Calculated properties

Task: estimate the DFT-r2SCAN result for CoNi5Pt2 in C2/m.
Answer: formation energy -0.07 eV atom⁻¹